[DFT (PBEsol)] Hg4ZnS5 (R3m), (11-20) surface, 8.3 Å film: ionization potential (IP) = 5.7 eV
[DFT (PBEsol)] Li3AsO4 (Pmn21), N substituting for O (site 3 of 3), 1 in 16: computed maximum bandgap in the neighbourhood of the Fermi energy = 2.792 eV, computed energy of the lowest unoccupied state relative to the highest occupied state = 0.500 eV
[HSE06@PBE] tetragonal hafnium(IV) oxide, neutral Hf self-interstitial (Hf(i)), 24-atom simulation cell, +3% equibiaxial strain parallel to (001): computed maximum bandgap in the neighbourhood of the Fermi energy = 3.559 eV, computed energy of the lowest unoccupied state relative to the highest occupied state = 1.345 eV; vs experiment: undoped HfO2 (monoclinic, P21/c): band gap 5.7 eV
[DFT (PBEsol)] rutile SnO2 (P42/mnm), (100) surface, 11.9 Å film: computed energy band gap = 1.4 eV; vs experiment: bulk SnO2 (P42/mnm): band gap 3.6 eV (bulk)
[PET-OMAD-S (machine-learned potential)] fcc metallic silver, substitutional Mg impurity (MgAg), 1 of 27 replaced: substitution energy E_sub = -0.6 eV
[HSEsol] trigonal barium diiodide (P31m, no. 157), neutral vacant I site (VI) (4-fold site), 27-site supercell: computed maximum bandgap in the neighbourhood of the Fermi energy = 3.110 eV, computed energy of the lowest unoccupied state relative to the highest occupied state = 0.584 eV, cell spin magnetic moment = 1 μB, largest local spin magnetic moment μ_spin = 0.022 μB
[DFT (PBE)] alpha-titanium, (0001) face, t_film = 6.8 Å (remark: doubtful: it includes the strain energy of another functional's geometry): surface formation energy = 2.0 J/m²; vs experiment: Ti (P63/mmc): mean surface energy 1.7 J/m²
[DFT (PBEsol)] cubic Ir3Ni (Pm-3m, no. 221): computed energy band gap = 0.0 eV
[DFT (PBE)] δ-molybdenum mononitride (P63mc, no. 186), neutral interstitial O (O(i)), 32-atom supercell, N-rich conditions: ΔE_f = 4.2 eV
[DFT (PBE)] orthorhombic SnCu3 (Pmmn, no. 59): ΔH_f = 0.0 eV per atom; vs experiment: formation enthalpy -32.8 kJ/mol (orthorhombic Cu3Ti type)
[BLYP+D3(BJ)] ilmenite-type MgSnO3 (R-3), (0001) surface, 14.3 Å film (remark: doubtful: it includes the strain energy of another functional's geometry): surface formation energy = 1.6 J/m²
[DFT (r2SCAN)] monoclinic Mo2Te3S (Cm, no. 8), ultrathin sheet, thickness of 3 layers (remark: doubtful): electron affinity = 3.7 eV
[DFT (PBEsol)] monoclinic In2GeSiO7 (Cm, no. 8): mean atomic volume = 12 Å^3/atom
[HSE03] tetragonal SnSrN2 (P4/nmm, no. 129), (100) face, t_film = 4.0 Å: computed minimum direct band gap = 1.257 eV
[MACE-MPA-0 (machine-learned potential)] Hf4CN3 (Pm-3m), neutral Hf vacancy (next to 6 N), 32-atom cell, from the pure elements: ΔE_f = 2.1 eV
[DFT (r2SCAN)] orthorhombic Ga8CuY2 (Cmmm, no. 65), substitutional Ge on the Ga site (GeGa) (site 2 of 3), 1 of 24 replaced: lattice parameter along the a axis = 6.066 Å, unit-cell parameter b = 6.096 Å, c = 10.91 Å, average distance from the impurity site to the 12 nearest atoms = 3.039 Å, relative change in mean atomic volume = 0.241 %
[WC] trigonal ZnCd2SeTe2 (P3m1, no. 156), (11-20) face, t_film = 6.6 Å: ionization potential (IP) = 5.3 eV
[DFT (PBE)] tetragonal SnTiSr2O6 (I4/m, no. 87), (100) face, t_film = 5.7 Å: mean NN distance = 2.025 Å, geometric slab thickness excluding atomic radii = 4.825 Å, shortest interatomic distance = 1.766 Å
[MS2] monoclinic PtSnS4 (C2/m, no. 12), ultrathin sheet, thickness of 3 layers: electron affinity = 5.0 eV
[r2SCAN+rVV10] monoclinic MoWS2Se2 (Pm, no. 6), ultrathin sheet, thickness of 2 layers (remark: doubtful): electron affinity = 5.1 eV
[DFT (PBEsol)] triclinic VTiO4 (P1, no. 1): density of states within about 0.4 eV of the Fermi energy = 0.374 states/eV per atom, degree of spin polarisation around E_F = 82.09 %, largest local spin magnetic moment μ_spin = 0.707 μB
[DFT (PBEsol)] orthorhombic Zr4CN (Cmmm, no. 65), (010) face, t_film = 7.7 Å: surface formation energy = 2.1 J/m²
[LAK] monoclinic SnHfS2Se2 (Pm, no. 6) (remark: doubtful: it includes the strain energy of another functional's geometry): ΔH_f = -1.0 eV per atom
[hybrid DFT (HSE06)] monoclinic Ge2BiSbTe5 (Cm, no. 8), (010) face, t_film = 6.2 Å (remark: doubtful: differences from other cells or methods may come from unequal k-meshes, smearings or other settings): electron affinity = 3.8 eV